Calculated properties

When Hf2MoPt (P4/mmm, #123) is calculated with PBEsol+DMFT, the calculated bandgap is 0.00 eV.
When HgBe4STe4 (R3m, #160) is calculated with r2SCAN, the calculated bandgap is 0.76 eV.
We ran HSE06+D3 on Sn2SiS2Se4 (P3m1, #156) and found that its calculated bandgap is 0.82 eV.
When In5N4P (R3m, #160) (ε_[0001] = -2.25%, uniaxial) is calculated with PBEsol, the calculated bandgap is 0.00 eV.